Calculated properties

r²SCAN gives Rh₃ZnAl₂ [P3̄m1] a bulk resistivity at room temperature of 3.3 μΩ-cm.
r²SCAN+rVV10 gives CaBr₂·H₂O [Imm2] a calculated VBM–CBM gap of 4.68 eV.